Simulation summary

Q: What does G0W0@ωB97X-D3(BJ)//ωB97X-D3(BJ) give for gaseous MgH(NH2) (name: amidohydridomagnesium) (remark: not checked against measurements)?
A: The binding energy of occupied level 2, counted from the highest, with levels of like energy grouped is 10.4 eV, the binding energy of occupied level 3, counted from the highest, with levels of like energy grouped is 12.7 eV, the binding energy of occupied level 4, counted from the highest, with levels of like energy grouped is 15.3 eV and the binding energy of occupied level 5, counted from the highest, with levels of like energy grouped is 25.1 eV.

Task: estimate the HSE06 hybrid DFT result for Mn on Ga's site next to a vacancy of Ga in wurtzite GaN (P63mc) (charge +1, spin 2, about C1 symmetry, nucleus: Ga with 4 N at 1.93 to 1.97 Å, 6.1 Å from the atom with the most spin) (remark: a state with opposed spins is lower; the ground state is unsure; the isotropic part lacks core polarization).
Answer: ⁶⁹Ga principal hyperfine coupling constant (smallest in magnitude) -23.0 MHz, intermediate-magnitude principal value of the ⁶⁹Ga hyperfine tensor -23.5 MHz and ⁶⁹Ga principal hyperfine coupling constant (largest in magnitude) -23.6 MHz

Q: What does PBE0-D3(BJ)/SMD//B3LYP-D4 give for the aqueous cleavage of the B-F bond of [BF3-F]⁻ by water (helped by HF) (3 further explicit waters, etchant at 1 mol/L, direct path with no adduct) (remark: this method missed its lab check; the change with temperature is unreliable)?
A: The lg(k/s⁻¹) per bond from Eyring theory at 80 °C and c(etchant) = 1 mol/L is -10.0.

Task: estimate the ωB97M-V//ωB97X-D3(BJ) result for the gas-phase dissociation CoCp(NCMe) → CoCp + MeCN (NCMe: acetonitrile) (remark: not checked against measurements; a ground state's spin is unsure).
Answer: 0 K bond dissociation energy 1.36 eV

Task: estimate the r²SCAN on HSE06 geometries result for the (Ca(Ga)–Al(Ga)) defect complex in β-Ga2O3 (C2/m) (charge +1, spin 1, on the Ga site with 6 O at a mean 2.00 Å and the Ga site with 6 O at a mean 2.00 Å, about C1 symmetry, nucleus: Ca with 6 O at 2.12 to 2.31 Å, part of the defect, 2.31 Å from the atom with the most spin).
Answer: integrated spin magnetization in the atom's Voronoi volume -0.006 electrons

Task: estimate the TASK on r²SCAN geometries result for SiGe (F-43m) with S on 1.56% of the Si sites (3.7×10²⁰ cm⁻³) (ordered alloy, periodic array of neutral dopants, at the undoped r2SCAN lattice, site symmetry -43m, no spin-orbit coupling) (remark: not checked against measurements; another form is close in energy, and other methods may prefer it; its carriers are neither clearly free nor bound; the conduction band edge is ill-defined).
Answer: shift of the lowest split CBM level upon doping -0.299 eV, spectral weight of the lowest sublevel of the split CBM 25 %, doping-induced energy shift of the second level from the bottom of the split CB edge manifold -0.003 eV, spectral weight of the second-lowest level formed by splitting of the conduction band edge Ec 40 %, doping-induced shift of the third-lowest sublevel of the split conduction band edge 0.121 eV and spectral weight of the third-lowest CBM-derived level 33 %

Q: What does DD-r²SCAN give for the (Zr(Al)–Ca(Al)) defect complex in corundum (Al2O3) (lowest-energy configuration for each charge state) (remark: not checked against measurements)?
A: The V_rel (q = -1, EF = VBM) is 25.1 Å³ and the relaxation volume ΔV_rel of the -1 charge state, Fermi energy at the conduction band edge is 17.1 Å³.

Task: estimate the PBE0-D3(BJ)/SMD//B3LYP-D4 result for the Si(NH2)2(OH)-NHSiH3 + HF reaction in water (Si–N bond breaking, silicon nitride cluster model) (no explicit water beyond the model, etchant concentration 1 mol·L⁻¹, associative mechanism) (remark: this method missed its lab check; probably overstates the barrier, as another protonated group would leave first; ωB97M-V's Si-N barriers are far below those from measured etch rates).
Answer: Gibbs energy of activation at 25 °C taken as the largest increase from the reactants or any preceding minimum 106.3 kJ/mol and lg(k/s⁻¹) per bond from Eyring theory at 25 °C and c(etchant) = 1 mol/L -5.8

Task: estimate the r²SCAN+rVV10//rev-vdW-DF2 result for the reaction Sc(N(CH3)2)3* → Sc(N(CH3)2)2* + N(CH3)2* on Al/Sc-terminated Al3Sc(111) precovered with 6.9 CH3 per nm² (periodic surface cell of 2.03 square nanometres) (remark: the same calculation in rev-vdW-DF2 missed its lab check on clean surfaces' barriers; getting through the layer probably has a higher barrier; it binds differently on the clean surface).
Answer: difference in gas-referenced transition-state energy between the covered and clean surfaces (covered − clean) 1.56 eV

Task: estimate the HISS result for a regular Ge-Ge bond with added O near the interface of GeO2 on Ge(001) (1.1 Å into the Ge from interface 1) (remark: one site in one model; one charge is only metastable; the same calculation in HSE06 missed its lab check).
Answer: ε(0/-2) − E_VBM, Ge 1.65 eV

Task: estimate the DD-PBE0 on r²SCAN+rVV10 geometries result for a (001)-stacked superlattice of MgO and ZnO, both in the sodium chloride structure (fully relaxed P4/mmm cell, repeat of 3 + 1 cation layers) (remark: not checked against measurements).
Answer: calculated electronic band gap 5.59 eV

Task: estimate the rev-vdW-DF2 result for Ru(tmm)(CO)3(ads) → Ru(CO)3(ads) + tmm(ads) on H-precovered (11.8 per nm²) Ru(10-15) (1.69 nm² cell, tmm: trimethylenemethane) (remark: this method missed its lab check on clean surfaces' barriers; the clean surface's value is doubtful).
Answer: difference in gas-referenced transition-state energy between the covered and clean surfaces (covered − clean) 1.85 eV

Q: What does r²SCAN on HSE06 geometries give for the (Ta(Hf)–C(O)) defect complex in ferroelectric orthorhombic HfO2 (charge 0, spin 1/2, on the O site with 3 Hf at a mean 2.10 Å, about C1 symmetry, nucleus: O with 4 Hf at 2.13 to 2.25 Å, 2.83 Å from the atom with the most spin) (remark: this charge is never the stable one; the electron may be partly the host's own)?
A: The nuclear quadrupole coupling constant of ¹⁷O is -1.32 MHz and the integrated spin magnetization in the atom's Voronoi volume is 0.026 electrons.

Q: What does rev-vdW-DF2 give for decomposition of adsorbed RhCl(CO) to adsorbed RhCl and adsorbed CO on Rh(211) with 15.0 preadsorbed O atoms per nm² (periodic surface cell of 1.07 square nanometres) (remark: this method puts whole depositions too far uphill; the surface itself rearranges; the layer rearranges into a higher form than its reference, and a lower one may exist; an adsorbed state may be short-lived; the search may have missed a lower arrangement of the layer)?
A: The ΔE_rxn (species adsorbed separately) is 0.54 eV.

Q: What does PBEsol on r²SCAN geometries give for one impact of a neutral 50 eV Ar atom on Mo(110) without adsorbates (θi = 0° from the normal, aim point 0.1 Å off the topmost Mo, impact parameter b = 0.10 Å (top Mo) and 1.47 Å (Mo, 2.1 Å deep), T_slab = 0 K, at peak projectile force F_max) (remark: not checked against measurements; one trajectory, not a mean)?
A: The system potential energy measured from that of the unperturbed target and the free projectile is 35.00 eV.

Task: estimate the r2SCAN meta-GGA result for an O vacancy with added N near the Al2O3/Ga-terminated GaAs(001) interface (0.1 Å into the amorphous Al2O3 from interface 1, the upper cation-terminated (001) face of GaAs against Al2O3) (remark: one site in one model; includes a wider rearrangement of the stack; not checked against measurements).
Answer: Eb(N) at constant q = 0 (vs. free N atom, Eb > 0 means bound) 5.32 eV

Q: What does DFT (PBEsol) give for Ru diffusion along the coincident-site Rh(111)/Si3N4(0001) heterointerface (β-Si3N4) (lattices matched 25:3 by surface cells, in-plane rotation 30°, Si3N4 lattice strained to fit by 2% and 2%) (remark: the same calculation in r2SCAN missed its lab check; an idealized interface)?
A: The excess energy of Ru on a substitutional site over the most favorable Ru configuration there is 0.00 eV, the relative energy of the substitutional Ru–vacancy pair on Rh sites, referenced to the most stable Ru state there is 0.75 eV and the relative energy of the Ru interstitial or interstitialcy, referenced to the most stable Ru state there is 1.47 eV.

Task: estimate the HSE06 hybrid DFT result for the (Se(Si)–Al(Si)) defect complex in diamond cubic Si (charge 0, spin 1/2, about C3v symmetry, nucleus: Si with 4 Si at 2.36 Å, 4.5 Å from the atom with the most spin, mean of 3 alike) (remark: probably depends on the cell's size).
Answer: integrated spin magnetization in the atom's Voronoi volume 0.001 electrons and s-orbital spin population in the atom's PAW sphere 0.001 electrons

Q: What does r²SCAN+rVV10 give for m-phase HfO2 (P21/c) containing yttrium at 6.25% and molybdenum at 3.12% of all cations (zero stress, one Hf29Y2MoO64 special quasirandom structure (SQS))?
A: The effective coordination number of Y is 6.7, the mean bond distance of Y to its bonded neighbours is 2.246 Å, the effective coordination number of Hf is 6.7, the mean bond distance of Hf to its bonded neighbours is 2.126 Å, the effective coordination number of Mo is 5.8 and the mean bond distance of Mo to its bonded neighbours is 1.951 Å.

Task: estimate the r²SCAN on HSE06 geometries result for Mn(Hf) in ZrHfO4 (Pc) (polar orthorhombic phase, Hf and Zr in alternate (001) planes, charge +1, spin 2, about C1 symmetry, nucleus: O with 1 Mn at 1.90 Å, 1 Hf at 2.10 Å and 1 Zr at 2.26 Å, 1.9 Å from the atom with the most spin) (remark: a state with opposed spins is lower; the ground state is unsure; in a test radical the isotropic part was over 25% off the all-electron value).
Answer: isotropic ¹⁷O HFCC -9.38 MHz and ¹⁷O anisotropic hfi parameter (A∥ − a)/2 -9.50 MHz

Task: estimate the PBEsol ΔSCF on r²SCAN+rVV10 geometries result for a surface Pt atom (bonded to 9 Pt, and to O of the adsorbate; level with the adsorbate-free surface's top heavy atom) beside intact adsorbed acetylacetone (enol) on uncovered (111) face of platinum (θ = 0.94 nm⁻²) (remark: its lab check passed, but had no case like this).
Answer: Pt 4f7/2 binding energy (referenced to the Fermi level, calibrated to one measured line) 71.23 eV and Pt 4f7/2 core-level shift with respect to the substrate line 0.17 eV

Task: estimate the ωB97M-V/C-PCM//B3LYP-D4 with no outer waters result for the aqueous equilibrium [Ce(C2H5NO2)(OH)(H2O)5]³⁺ + C2H4NO2⁻ ⇌ [Ce(C2H5NO2)2(OH)2(H2O)4]²⁺ (ligand, in any protonation state: glycinate) (remark: the same calculation in ωB97M-V/SMD missed its lab check).
Answer: binding constant expressed as log10 K at 25 °C 23.2

Q: What does r²SCAN+rVV10 give for MoO2Cl2 adsorbed on a hydroxylated MgO(111) surface with a bridging OH density of 13.1 nm⁻² (molecular adsorbate, areal density 1.09 nm⁻²) (remark: not checked against measurements; a bond of the surface opens)?
A: The electronic adsorption energy ΔE_ads, exothermic negative is -1.26 eV.

Task: estimate the HSE06 hybrid DFT result for substitutional Se replacing the dangling-bond N of the Ga3 back-bonded site near the HfO2–GaN(0001) interface (1.2 Å inside GaN from interface 2, HfO2/GaN on the (000-1) N face) (remark: one site in one model).
Answer: total spin magnetisation in charge state 0 0.00 Bohr magnetons, nearest-neighbor distance of the Se atom, to Ga, charge state 0 2.361 Å and partial charge of the selenium atom from intrinsic atomic orbitals, charge state 0 -0.14 e

Task: estimate the DD-RSH-CAM result for vanadium (V, which isn't a vacancy) on Mg's site in MgZn3Se4 (P-43m) (an ordered alloy) (remark: this method missed its lab check on levels).
Answer: free-to-bound emission linewidth at 300 K (electron capture in charge state +1) 0.39 eV

Q: What does HSE06 hybrid DFT give for an adatom of vanadium on free-standing monolayer 2H-MoS2 (remark: not checked against measurements)?
A: The binding energy of the free neutral atom to the sheet (positive if bound) is 1.55 eV.

Task: estimate the r2SCAN meta-GGA result for K on Nb's site in NbB2 (P6/mmm).
Answer: Bader charge on K 0.48 e, K site moment, m(K) 0 Bohr magnetons, relaxation volume 6.7 Å³, d_min(K-B) 2.50 Å and d_min(K-Nb) 3.12 Å

Task: estimate the PBEsol (partly with r²SCAN force constants) + T-matrix result for Ta(Ga) in zinc-blende GaSb (F-43m) (charge state 0, 2 unpaired spins) (remark: not checked against measurements; leaves out scattering by the defect's spin or reorientation; the host's gap nearly or wholly closes in this functional; sensitive to a small gap between the defect's levels).
Answer: first (lowest) phonon-scattering resonance frequency, from phase shifts, whether sharp or broad 1.4 THz

Task: estimate the HSE06 hybrid DFT result for the (Si(La)–Ge(La)) defect complex in A-type La2O3 (charge -1, spin 1/2, about C1 symmetry, nucleus: La with 7 O at 2.36 to 2.80 Å, 3.41 Å from the atom with the most spin) (remark: this charge is never the stable one; the isotropic part lacks core polarization).
Answer: isotropic hyperfine constant a_iso of ¹³⁹La -9.28 MHz and ¹³⁹La dipolar hyperfine term A_dip (A∥ = A_iso + 2A_dip) 2.98 MHz

Task: estimate the DD-PBE0 on HSE06 geometries result for the (Va(N)–Si(B)) defect complex in hexagonal BN (at the measured lattice, charge +1, spin 1/2, about C2 symmetry, nucleus: N with 2 B at 1.44 to 1.47 Å and 1 Si at 1.71 Å, 2.83 Å from the atom with the most spin, mean of 2 alike).
Answer: isotropic ¹⁴N hfcc 5.90 MHz, dipolar hyperfine coupling T of ¹⁴N (A∥ = A_iso + 2T) 1.51 MHz, ¹⁴N nuclear quadrupole coupling constant 0.64 MHz and integrated spin magnetization in the atom's Voronoi volume 0.023 electrons

Q: What does LAK on r²SCAN geometries give for a Zn atom (bonded to 5 O; 2.37 Å from the defect) at an O vacancy (charge +2; the missing O was bonded to 3 In and 1 Zn; nearest metals Zn at 2.4 Å, In at 2.4 Å, In at 2.5 Å, In at 2.7 Å and In at 2.9 Å) in a-In–Ga–Zn–O with cation ratio In:Ga:Zn = 1:3:6 (remark: such values missed their lab check; a learned potential made the glass; includes a lasting rearrangement of the glass)?
A: The ⁶⁷Zn NMR quadrupolar coupling parameter C_Q is 37.4 MHz.

Task: estimate the r²SCAN+rVV10 result for the reaction Hf* + 4 F* + 2 C2H6(g) → Hf vacancy + HfF2(C2H5)2(g) + 2 HF(g) at a top Hf atom (originally bonded to 6 F) on HfF4 (-111) (in-plane supercell area: 1.78 nm2) (remark: this method missed its lab check on which materials etch).
Answer: overall ΔE per removed atom 7.81 eV